DFT results

crystal, symmetry, functional, result
orthorhombic SrCuZn, #62, r²SCAN, width of the hyperbolic energy window 0.00 eV; C*_ab 5; L* 85; a* (CIE 1976 L*a*b*) -5; yellowness (b*) 2; minimum plasma energy over polarizations 3.00 eV
monoclinic Pb₃Bi₂O₃, #11, r2SCAN+rVV10, magnetization M 0.0 μ_B/atom